Calculated properties

crystal; space group; method; width of hyperbolic range [eV]; mean interband ε2 from 800 to 2500 nm
GaPdCa; #57; DFT (r2SCAN); 0.00; 38
ZnPd₂Y₃; #123; DFT (r2SCAN); 0.00; 34